When O substituting for C (site 1 of 2) in Ti5V2C3 (R-3m) (1 in 12) is calculated with LDA (remark: doubtful: it includes the strain energy of another functional's geometry), the ΔE$_{sub}$ is -4.8 eV.

When neutral indium on the silver site (site 3 of 3) in Ag$_{3}$Au$_{5}$In$_{6}$Sn$_{2}$ (Pmm2) (32-site supercell, all Δμ = 0 relative to the elemental phases) is calculated with HSE06 (remark: doubtful: it includes the strain energy of another functional's geometry), the defect formation energy is 0.2 eV.

We ran PET-OMat-S (machine-learned potential) on Al$_{6}$AsP$_{5}$ (C222) and found that its incompressibility is 80 GPa.

We ran HSE06 on ordered Hf$_{0.5}$Ti$_{0.5}$V$_{5}$ (C2/m) and found that its enthalpy of formation is 0.1 eV atom⁻¹.